Crystal  System  Method  Remark  ²H NMR quadrupolar coupling parameter C_Q [MHz]  Quadrupolar asymmetry parameter η_Q
melt-quenched amorphous InGaZnO₄ (quench rate 3 K/ps)  H atom (neighbours Zn at 1.76 Å (which has 4 O), In at 1.98 Å (6 O), Zn at 2.12 Å (4 O); nearest O at 2.52 and 2.56 Å) at interstitial H (charge -1; as H on metal; nearest metals Zn at 1.8 Å, In at 2.0 Å, Zn at 2.1 Å, Ga at 3.1 Å and Ga at 3.4 Å)  HSE06 on r²SCAN geometries  such values missed their lab check, which had only other elements; a learned potential made the glass; usually not the lowest form at this charge; includes a lasting rearrangement of the glass  0.029  0.70